First-principles data

An In atom (bonded to 4 O; 2.98 Å from the defect) at an O vacancy (charge +2; the missing O was bonded to 1 In and 2 Ga; nearest metals Ga at 1.9 Å, Ga at 2.0 Å, In at 2.6 Å, In at 3.0 Å and Zn at 3.5 Å) in a-InGaZnO$_4$ (low density, 5.24 g/cc) was studied in HSE06 on r2SCAN geometries (remark: such values missed their lab check, which had only other elements; a learned potential made the glass), where its ¹¹⁵In quadrupole coupling C_Q (eQV_zz/h) equals -172 MHz.